When AgAuInY3 (I4/mmm) is calculated with HSE06, the N(E) within ~0.4 eV of EF is 0.509 states/eV per atom, the largest normal-mode wavenumber at the simulation cell's Brillouin-zone center is 174.1 cm-1 and the ΔH_mix relative to Y3Ag2In (P4/mmm) and Y3Au2In (P4/mmm) is -3.700 meV/atom.